DFT results

- oxygen vacancy in amorphous InGaZnO$_{4}$ (cooling rate 270 K/ps), N = 168 atoms, sample 5: DFT-HSE06 (remark: a learned potential made the glass; not checked against measurements; corrected for the glass's own relaxation; a lower path may be missing) long-range diffusion barrier relative to the most stable site, q = +2 0.97 eV
- H_i defect in amorphous In-Zn oxide, cation ratio In:Zn = 2:1, N = 168 atoms, sample 8: DFT-r2SCAN (remark: a learned potential made the glass; the activation energy is too high, to judge by measurements; corrected for the glass's own relaxation) long-range diffusion barrier relative to the most stable site, q = +1 1.36 eV
- V_O in amorphous In-Ga-Zn-O (In:Ga:Zn = 1:1:2 at. ratio), N = 162 atoms, sample 8: DFT-HSE06 (remark: a learned potential made the glass; not checked against measurements; corrected for the glass's own relaxation) long-range diffusion barrier relative to the most stable site, q = +2 1.18 eV
- H_i defect in amorphous Ga-Zn oxide, cation ratio Ga:Zn = 1:2, N = 156 atoms, sample 7: DD-PBE0 (remark: a learned potential made the glass; the activation energy is too high, to judge by measurements) long-range diffusion barrier relative to the most stable site, q = +1 1.49 eV
- H_i defect in amorphous In-Ga oxide, cation ratio In:Ga = 3:1, N = 180 atoms, sample 5: DD-PBE0 (remark: a learned potential made the glass; the activation energy is too high, to judge by measurements) long-range diffusion barrier relative to the most stable site, q = +1 1.61 eV
- oxygen vacancy in amorphous Ga–Zn–O (Ga:Zn = 2:1), N = 168 atoms, sample 6: DFT-HSE06 (remark: a learned potential made the glass; not checked against measurements) long-range diffusion barrier relative to the most stable site, q = +2 1.24 eV
- oxygen vacancy in amorphous In–Zn–O (In:Zn = 1:1), N = 162 atoms, sample 5: DFT-HSE06 (remark: a learned potential made the glass; not checked against measurements; corrected for the glass's own relaxation) long-range diffusion barrier relative to the most stable site, q = +2 1.18 eV
- interstitial H in amorphous In-Ga-Zn oxide (In:Ga:Zn = 1:2:1), 171-atom sample no. 3: DD-PBE0 (remark: a learned potential made the glass; the activation energy is too high, to judge by measurements) long-range diffusion barrier relative to the most stable site, q = +1 1.43 eV